DFT results

Calculations on a full inhibitor layer of trimethoxy(propyl)silane (bound by Si(nPr)(OMe)3 → SiC5H13O2* + CH2O* + ½ H2) on bare tungsten(110) (lateral cell area 1.48 nm², 2.0 molecules per square nanometre) with r2SCAN+rVV10 yield a diameter of the widest opening once the most weakly held molecule is removed of 5.0 Å, a fraction of the surface covered by the molecules' van der Waals spheres of 0.98, a diameter of the widest opening of 0.8 Å and a mean height of the molecules' top atoms above the surface of 6.3 Å.
With r2SCAN+rVV10, we obtain for a full inhibitor layer of benzaldehyde (bound by benzaldehyde + H* → C7H7O*) on a-Si3N4 with an areal density of 4.3 per nm² for NH2 and 4.3 per nm² for NH (lateral cell area 1.16 nm², 4.3 molecules per square nanometre) (remark: one patch of a glass that a learned potential made; the slab has a lower form; this layer may not form) a diameter of the widest opening once the most weakly held molecule is removed of 2.8 Å, a fraction of the surface covered by the molecules' van der Waals spheres of 0.97, a diameter of the widest opening of 1.0 Å and a mean height of the molecules' top atoms above the surface of 5.8 Å.
With r2SCAN+rVV10, we obtain for a full inhibitor layer of butylamine (bound by BuNH2 + OH* → C4H10N* + H2O) on amorphous Al2O3 with 7.2 OH per 100 Å² of surface (lateral cell area 1.11 nm², 3.6 molecules per square nanometre) (remark: one patch of a glass that a learned potential made; some protons have moved; the full layer is unfavourable at 200 °C and 100 Pa; the slab has a lower form) a diameter of the widest opening once the most weakly held molecule is removed of 3.9 Å, a fraction of the surface covered by the molecules' van der Waals spheres of 0.91, a diameter of the widest opening of 1.8 Å and a mean height of the molecules' top atoms above the surface of 3.6 Å.